Computed values

Task: estimate the r2SCAN result for TiSn₃S₅Se₃ [P1] (remark: doubtful: the average over energy may be far from the value at the Fermi level itself, and can even change the other way).
Answer: density of states within about 0.4 eV of the Fermi level 0.213 states/eV per atom

Task: estimate the HSE06 result for Zr substituting for Ta in TaW4Mo [P21/m] (1 in 4).
Answer: density of states within about 0.4 eV of the Fermi level 0.337 states/eV per atom